a single Si adatom on Si(100)-(2×1), with one H on each dimer atom was studied in r2SCAN+rVV10, where its nearest-neighbor H distance at the saddle point of the minimum-barrier hop equals 1.49 Å, its adatom height at the transition state of the easiest hop, relative to the clean surface's outermost atom equals -0.47 Å and its unsigned Hirshfeld spin moment of the adatom in the transition state for the easiest hop equals 0.00 μB.